First-principles data

GaAs (space group F-43m), ordered alloy with P on 1 of 4 As sites, neutral Ga4As3P cell of symmetry P-43m, in tension along [111], other stresses relaxed by DFT (PBEsol) (remark: not checked against measurements; earlier instabilities weren't tested) → ideal tensile strength (first peak of the true stress) 13.5 GPa, engineering tensile strain at the peak stress 16 %, change in the ideal tensile strength from the pure host's 5.1 %
AlRu (space group Pm-3m), constant hydrostatic P = 8 GPa, tension ∥ [100], other σ<sub>ij</sub> relaxed, σ and ε referenced to the state under P alone by RPBE (remark: not checked against measurements) → ideal tensile strength (first peak of the true stress) 24.0 GPa, engineering tensile strain at the peak stress 15 %
AlN (space group P6<sub>3</sub>mc), ordered alloy with As substituting for 1 of 8 N atoms, wurtzite phase, neutral Al<sub>8</sub>N<sub>7</sub>As cell with P3m1 symmetry, under uniaxial tensile stress in the [0001] direction by DFT (PBEsol) (remark: not checked against measurements; earlier instabilities weren't tested; the crystal gives way abruptly) → ideal tensile strength (first peak of the true stress) 27.2 GPa, engineering tensile strain at the peak stress 12.2 %
Ru (space group P6<sub>3</sub>/mmc), stretched along [0001] with all other stress components relaxed to a constant 2 GPa hydrostatic tension, stress and strain in excess of their hydrostatic values by DFT (PBEsol) (remark: not checked against measurements; in r2SCAN an instability sets in before the peak) → ideal tensile strength (first peak of the true stress) 53.4 GPa, engineering tensile strain at the peak stress 17.5 %
Al<sub>2</sub>O<sub>3</sub> (space group R-3c), corundum phase, under uniaxial tensile stress in the [10-1-1] direction by RPBE (remark: the same calculation in r2SCAN missed its lab check) → ideal tensile strength (first peak of the true stress) 15.4 GPa
Si<sub>3</sub>N<sub>4</sub> (space group P6<sub>3</sub>/m), β-Si<sub>3</sub>N<sub>4</sub>-type phase, tensile loading in the [10-10] direction, all other stresses zero by HSE06 on r2SCAN geometries (remark: the same calculation in r2SCAN missed its lab check) → ideal tensile strength (estimated at r2SCAN's peak strain) 64.5 GPa
W (space group Im-3m), constant hydrostatic P = 4 GPa, tension ∥ [100], other σ<sub>ij</sub> relaxed, σ and ε referenced to the state under P alone by DFT (PBEsol) (remark: not checked against measurements) → ideal tensile strength (first peak of the true stress) 30.9 GPa, engineering tensile strain at the peak stress 13.6 %
substitutional tellurium impurity at the Σ5 (210)[001] symmetric tilt grain boundary in face-centered cubic copper, 0 K tensile test normal to the grain boundary with no lateral cell relaxation, one Te atom for every 0.14 nm² of boundary, 30-site bicrystal model measuring 3.6 Å in its narrowest direction with a boundary every 12 Å by DFT (r2SCAN) (remark: not checked against measurements; a rearranged structure's, as it gave way in part first, so it may depend much on the loading steps; usually a few % past an instability) → ideal tensile strength (the highest normal stress) 9.4 GPa
Si (space group Fd-3m), ordered alloy with Ge substituting for 1 of 16 Si atoms, charge-neutral Si<sub>15</sub>Ge cell with F-43m symmetry, under [111] uniaxial tensile stress, remaining stresses zero by HSE06 on r2SCAN geometries (remark: not checked against measurements; a rough estimate, from a coarse k-mesh; earlier instabilities weren't tested) → ideal tensile strength (estimated at r2SCAN's peak strain) 21.7 GPa
RuSi (space group Pm-3m), under uniaxial tension along [110], all other stress components relaxed by DFT (PBEsol) (remark: the same calculation in r2SCAN missed its lab check; in r2SCAN an instability sets in before the peak) → ideal tensile strength (first peak of the true stress) 34.6 GPa
HfO<sub>2</sub> (space group P2<sub>1</sub>/c), baddeleyite, a < b < c, β = 100°, uniaxial tensile stress along [001] by HSE06 on r2SCAN geometries (remark: the same calculation in r2SCAN missed its lab check) → ideal tensile strength (estimated at r2SCAN's peak strain) 15.5 GPa
Co (space group P6<sub>3</sub>/mmc), constant hydrostatic P = 4 GPa, tension ∥ [2-1-10], other σ<sub>ij</sub> relaxed, σ and ε referenced to the state under P alone by DFT (r2SCAN) (remark: not checked against measurements; the functionals may not fail in the same way) → ideal tensile strength (first peak of the true stress) 4.21 GPa, engineering tensile strain at the peak stress 3.1 %
TiSi<sub>2</sub> (space group Fddd), structure type C54, axis convention c > a > b, tensile axis [110], other σ<sub>ij</sub> = 0 by RPBE (remark: the same calculation in r2SCAN missed its lab check) → ideal tensile strength (first peak of the true stress) 21.4 GPa
ZrO2 (space group P42/nmc), tetragonal structure, in tension along [001], other stresses relaxed by DFT (PBEsol) (remark: the same calculation in r2SCAN missed its lab check; in r2SCAN an instability sets in before the peak) → ideal tensile strength (first peak of the true stress) 18.3 GPa
perfect crystal of bcc Mo, pulled normal to (111) at 0 K with the lateral lattice held and no shear, in its smallest cell, which allows no slip by RPBE (remark: not checked against measurements) → ideal tensile strength (the highest normal stress) 40.3 GPa
AlNi (space group Pm-3m), constant hydrostatic P = 4 GPa, tension ∥ [111], other σ<sub>ij</sub> relaxed, σ and ε referenced to the state under P alone by RPBE (remark: not checked against measurements; in r2SCAN an instability sets in before the peak) → ideal tensile strength (first peak of the true stress) 22.7 GPa, engineering tensile strain at the peak stress 25 %